Calculated properties

Formula	Symmetry	System	Theory	Result
Hf2LiGa	Fm-3m, #225	constrained to the Hf2CuGa lattice	r²SCAN	mean nearest-neighbor separation 2.822 Å; Li-site bond length averaged over the 8 nearest neighbours 2.822 Å
Pb3Sn3SeS5	Cm	+1.5% biaxial strain in the (100) plane, other dimensions held	HSE	mean nearest-neighbor separation 2.756 Å; smallest first-neighbour distance of lead 2.777 Å; distance from Pb to its farthest first-shell neighbor 2.797 Å
VAu	P4/nmm, #129	constrained to the TiAu lattice	r²SCAN	mean nearest-neighbor separation 2.754 Å; V-site bond length averaged over the 14 nearest neighbours 2.958 Å
Au2Ga2S3Se	C2, #5	constrained to the Ag2Ga2S3Se lattice	HSE	mean nearest-neighbor separation 2.338 Å; Au-site bond length averaged over the 4 nearest neighbours 2.666 Å
CuPd2In	Fm-3m	on the lattice of HfPd2In	r²SCAN	mean nearest-neighbor separation 2.834 Å; Cu-site bond length averaged over the 8 nearest neighbours 2.834 Å
CuAl	Cmme	on the lattice of AgAl	r²SCAN	mean nearest-neighbor separation 2.709 Å; Cu-site bond length averaged over the 12 nearest neighbours 2.851 Å
AuSn2In	I4/mmm, #139	constrained to the AuAg2In lattice	r²SCAN	mean nearest-neighbor separation 2.891 Å; Sn-site bond length averaged over the 12 nearest neighbours 2.964 Å
ZnAgIn	P4/nmm, #129	constrained to the AuAgIn lattice	r²SCAN	mean nearest-neighbor separation 2.845 Å; Zn-site bond length averaged over the 10 nearest neighbours 2.920 Å
ScWN3	Pm, #6	constrained to the YWN3 lattice	GGA-PBEsol	mean nearest-neighbor separation 1.946 Å; Sc-site bond length averaged over the 6 nearest neighbours 2.280 Å
Ba3Se2Te	P-3m1, #164	constrained to the Sr3Se2Te lattice	r²SCAN	mean nearest-neighbor separation 3.189 Å; Ba-site bond length averaged over the 6 nearest neighbours 3.213 Å
Ag4OBrI	I4mm, #107	constrained to the Na4OBrI lattice	HSE	mean nearest-neighbor separation 2.490 Å; average distance from the Ag site to its first coordination shell 2.336 Å
YAu3B2	P6/mmm	on the lattice of YIr3B2	r²SCAN	mean nearest-neighbor separation 2.366 Å; Au-site bond length averaged over the 4 nearest neighbours 2.215 Å